formula & symmetry & case & theory & remark & result \\
\hline
aqueous oxidation of the Si-H bond of Si(SiH3)2F-H (a cluster model of silicon) by H2O2 with HF & - & 3 further explicit waters, etchant at 1 mol/L, its parts already together, an alternative to the lowest path found, multistep oxidation & PBE0-D3(BJ)/SMD//B3LYP-D4 & this method missed its lab check & Gibbs energy of activation at 25 °C taken as the largest increase from the reactants or any preceding minimum 92.6 kJ/mol \\
amorphous InGaZnO_x (In/Ga/Zn molar ratio 1/3/2) & - & Zn atom (bonded to 4 O at 1.87 to 2.10 Å), non-defective cell, melt-quench realization 4 & HSE06 on r2SCAN geometries & such values missed their lab check; a learned potential made the glass & ⁶⁷Zn quadrupolar coupling constant C_Q 25.1 MHz \\
the reaction Rh(cod)(Cp)* → Rh(cyclo[CCHCHCHCH])(cod)* + H* on Rh(111) precovered with 10.2 H per nm² & - & 1.57 nm² cell, cod: 1,5-cyclooctadiene & rev-vdW-DF2 & this method missed its lab check on clean surfaces' barriers; the barrier may be too high, as the path starts above the reactants' lowest state & forward barrier E$_{a}$,fwd, referenced to the adsorbed reactant 0.42 eV; coverage-induced shift of the transition-state energy from its clean-surface value, both relative to the gas phase 0.10 eV \\
the gas-phase dissociative electron attachment e⁻ + BCl2(SMe) → BCl(SMe) + Cl⁻ & - & - & ωB97M-V//ωB97X-D3(BJ) & not checked against measurements & thermochemical threshold at 0 K 1.56 eV \\
a 3-atom Ni cluster on Si(111), with one H on each top Si atom & - & lowest form found, including any reaction with the surface & rev-vdW-DF2 & the same calculation in r2SCAN+rVV10 missed its lab check; it reacts with the surface, and a lower structure may well be missing; the program warned about an electronic state & binding energy per atom relative to free atoms (positive = bound) 4.06 eV \\
gas-phase ion-pair formation e⁻ + P(NMe2) → P⁻ + NMe2⁺ + e⁻ & - & - & CCSD(T)//ωB97X-D3(BJ) & not checked against measurements; spin-contaminated; a ground state's spin is unsure; the ion is taken intact, though it has a lower isomer & thermochemical threshold at 0 K 11.03 eV \\
C2/m β-Ga$_{2}$O$_{3}$ with 4.17% B-for-Ga substitution (1.6×10²¹ dopants per cm³) & - & periodic supercell, dopant charge state q = 0, site next to 4 O, undoped r2SCAN cell parameters, site point group m, SOC not included & r2SCAN meta-GGA & not checked against measurements; another form is close in energy, and other methods may prefer it & CB group velocity divided by that of the pristine host, corrected for supercell folding and taken at the level one electron per impurity atom would reach 0.98; spectral weight of the unfolded conduction band at the hypothetical E$_{F}$ for n = N$_{dopant}$ 94 %; B-derived fraction of the conduction band (CB) at the nominal Fermi level for one electron per impurity 0.5 %; host CB weight on the substitution site before doping (at E$_{F}$ for one electron per dopant) 2.0 % \\
InGaZnO$_{4}$ in a low-density amorphous state at 4.75 g/cm³ & - & O atom (neighbours Ga at 1.83 Å (which has 4 O), Zn at 1.96 Å (4 O), In at 2.11 Å (3 O); 1.76 Å from the defect) at an O vacancy (charge +1; the missing O was bonded to 1 In, 1 Ga and 2 Zn; nearest metals Zn at 2.1 Å, Ga at 2.2 Å, In at 2.4 Å, Zn at 2.9 Å and Zn at 2.9 Å) & r2SCAN meta-GGA & not checked against measurements; a learned potential made the glass; this form is never the stable one in HSE06 & isotropic hyperfine interaction constant of the ¹⁷O nucleus -70.3 MHz; principal ¹⁷O hyperfine coupling constant of smallest magnitude -59.0 MHz; principal value of A(¹⁷O) with the second-largest magnitude -59.6 MHz; largest-magnitude ¹⁷O A-tensor principal component -92.2 MHz \\
Pca2₁ HfO$_{2}$ with 9.38% Be on cation sites, compensated by vacancies on 4.69% of O sites & - & cell and ions relaxed to zero stress, single Hf$_{29}$Be$_{3}$O$_{61}$ SQS cell & DFT-LDA & the polar phase is strongly distorted; a more distorted form of the stress-free polar phase is lower & orientationally averaged static dielectric constant, clamped cell 22.2; long-axis (a) static dielectric constant, strain-clamped 19.2; b-axis static k value at fixed strain 22.3; ε$_{cc}$(0) at fixed strain, c being the polar axis 25.0 \\
gaseous CFClBr2⁻ & - & doublet, anion of: dibromochlorofluoromethane & ωB97X-D3(BJ) & - & Hirshfeld charge on C -0.03 e; Hirshfeld charge on F -0.10 e; Hirshfeld charge on Cl -0.12 e; min. signed Hirshfeld charge on one Br atom -0.59 e; Hirshfeld charge of the most positive bromine atom -0.15 e; C Hirshfeld spin population 0.44 \\
Ta2N & P-31m & Co migration by the vacancy mechanism, on Ta's site, paired with a vacancy of Ta & r2SCAN meta-GGA & not checked against measurements & E$_{b}$(solute–vacancy), with E$_{b}$ > 0 for attraction 0.33 eV \\
an O vacancy near the interface of HfO2/SiO2 on Si0.5Ge0.5(001) strained to Si & - & 0.1 Å into the amorphous SiO2 from interface 1, the upper (001) face of Si0.5Ge0.5 against SiO2, at a site bonded to 2 Si & TASK & one site in one model; not converged with the cell's size; the same calculation in HSE06 missed its lab check & effective U for charge state -1 -2.08 eV \\
the reaction SiHCH3* → SiCH3* + H* on Cu(111) & - & - & harmonic transition-state theory on r2SCAN+rVV10//rev-vdW-DF2 & the same calculation in rev-vdW-DF2 missed its lab check on barriers & log10 of the rate constant of the forward reaction in s⁻¹ at 200 °C 11.5; log10 of the rate constant of the forward reaction in s⁻¹ at 300 °C 11.8; log10 of the rate constant of the forward reaction in s⁻¹ at 400 °C 12.1; log10 of the reverse rate constant in s⁻¹ at 300 °C, per site at unit coverages 10.3 \\
interstitial H near the interface of SiO2 on Si(001) under 1.5% biaxial compression & - & 5.7 Å into the amorphous SiO2 from interface 1, bonded to 1 O at charge +1, bonded to 1 Si at charge -1 & TASK & one site in one model; shallow levels aren't counted & thermodynamically stable charge state with the Fermi level at the Si valence band maximum 1 e; stable charge q with the Fermi energy at the bottom of the Si conduction band -1 e \\
reaction Mo((CH3)3CN)2(N(CH3)2)2* → Mo(CH3C(CH2)(CH3)N)((CH3)3CN)(N(CH3)2)2* + H* on Mo/N-terminated β-Mo2N(001) & - & - & rev-vdW-DF2 & the program warned about an electronic state & TS C···H distance (bond cleavage) 1.55 Å; TS imaginary mode frequency with a frozen slab (absolute value) 1012 cm^-1; net charge on the adsorbate at the saddle point (Bader partitioning) -1.69 e; zero-point energy correction to the forward activation energy -0.16 eV \\
rhombohedral ordered PbZr$_{0.5}$Ti$_{0.5}$O$_{3}$ & R3m & lead-site zinc, 3a site, 9-fold coordinated by O, average neighbour distance 2.77 Å, with elemental reservoirs & r2SCAN with HSE06 band edges & not checked against measurements & E$_{form}$ (E$_{F}$ at midgap) 0.70 eV; favoured charge state with the Fermi energy at the middle of the band gap 0.00 e \\
CsCl-type RhAl(110) / about 10 Å of melt-quenched TaN / CsCl-type RhAl(110) junction & - & 3 small samples averaged, order bottom to top, close-packed directions aligned & r2SCAN meta-GGA & this method missed its lab check; a learned potential made the glass & rigid W$_{sep}$ at the weakest rigid cut 3.03 J/m²; W$_{sep}$ (relaxed) at the weakest rigid cut 1.83 J/m² \\
wurtzite AlN with Sc on an Al site paired with a vacant N site at the 180° domain wall on (21-30) & - & IDB*, kink density 1 per 2.5 cells, wall displacement via kink migration, defect charge state q = +1, located at (0.333, 0.667, 0) and (0.333, 0.667, -0.5) in the non-polar reference (parent) cell, wall coverage one per 82 Å² & HSE06 on r2SCAN+rVV10 geometries & not checked against measurements; uncorrected for its images' field, which can attract the wall & binding energy of the defect to the domain wall, positive for attraction 0.268 eV; defect energy offset between the two domains, magnitude 0.199 eV \\
alpha-alumina & - & aluminum-site cadmium, total magnetization (μB): 1 for q = 0, 0 for q = -1 & DD-r2SCAN & such values missed their lab check & E$_{em}$ for electron capture at q = 0 (vertical, if radiative) 6.62 eV; vertical optical ionization energy, electron to the conduction band, initial charge state -1 9.09 eV; vertical emission energy for recombination of a valence band hole with the defect in charge state -1 1.06 eV; vertical excitation energy from the VBM to the defect level, initial charge state 0 3.53 eV \\
amorphous In-Ga-Zn oxide (In:Ga:Zn = 1:1:2) & - & Zn atom (bonded to 4 O; 3.65 Å from the defect) at an O vacancy holding one H (charge +1; as H on metal; the missing O was bonded to 2 In and 2 Zn; nearest metals Zn at 1.8 Å, In at 2.1 Å, In at 2.3 Å, Zn at 2.5 Å and In at 3.1 Å) & r2SCAN meta-GGA & not checked against measurements; a learned potential made the glass; without the cell's charged background, about 0.2 eV higher per unit of positive charge; with the core hole its sign may differ & ΔE$_{B}$(Zn 1s, initial state) with respect to the pristine-film Zn average 0.22 eV; Zn 1s BE shift (initial state only, same atom, defective minus pristine) 0.08 eV \\
180° wall between polar domains on the (11-20) plane of wurtzite Al$_{0.750}$Mg$_{0.125}$Hf$_{0.125}$N & - & armchair 180° wall, one random site decoration, 240 sites & r2SCAN on r2SCAN+rVV10 geometries & not checked against measurements & domain-wall energy 258 mJ/m²; mean DW migration barrier, planar wall, per step 195 mJ/m² \\
diffusion of the interstitial O along the Σ3 (112)[1-10] symmetric tilt grain boundary in CsCl-type IrAl & - & - & DFT (PBEsol) & not checked against measurements & diffusion barrier along [1-10] 1.38 eV; diffusion barrier along [11-1] 1.83 eV; minimum migration barrier over directions, relative to the bulk value 1.09 eV; migration barrier in the easiest direction minus the bulk's, plus the segregation energy -0.74 eV \\
gas-phase dissociative ionization e⁻ + SeCl(NEtMe) → Se(NEtMe)⁺ + Cl + 2 e⁻ & - & - & PBE0-D3(BJ)//ωB97X-D3(BJ) & not checked against measurements & thermochemical threshold at 0 K 10.22 eV \\
clean Si(001)-2×1 & - & reaction AsH2C(CH3)3(g) → AsHC(CH3)3* + H* (dissociative adsorption) at neighbouring atoms of two dimers in one row (bare Ge and bare Ge), 2.36 nm² cell & HSE06-D3(BJ)//r2SCAN+rVV10 & not checked against measurements; the path was followed in a higher electronic state & ΔE$_{rxn}$ from the separated reactants to the product -1.96 eV \\